Computed values

* non-crystalline In-Zn oxide of metal composition In:Zn = 1:3, Zn atom (bonded to 4 O at 1.90 to 2.05 Å) (the higher in coupling of 2 such), no defects, quench #3: HSE06 on r2SCAN geometries (remark: such values missed their lab check; a learned potential made the glass; the sign means little, as η is near 1) quadrupole coupling C_Q of ⁶⁷Zn -16.9 MHz
* α-quartz SiO2 (space group P3221), As on Si's site next to N on O's site, charge -1, spin 1/2, about C1 symmetry, nucleus: O with 2 Si at 1.60 to 1.61 Å, 4.4 Å from the atom with the most spin: HSE06 (remark: this charge is never the stable one) isotropic ¹⁷O hyperfine coupling a -8.70 MHz, axial ¹⁷O hyperfine coupling b (A∥ = a + 2b) -0.95 MHz, quadrupole coupling eQVzz/h of ¹⁷O -5.35 MHz, field-gradient asymmetry η 0.18, net spin on the atom (in its Voronoi cell) 0.006 electrons, net s spin on the atom (in its PAW sphere) 0.001 electrons